Simulation summary

formula & space group & method & density [g/cm³] & energy above competing phases [meV/atom] & cohesive energy [eV/atom] \\
\hline
HgCd2ZnSe4 & I-4 & r2SCAN+rVV10 & 6.23 & 13 & 2.61 \\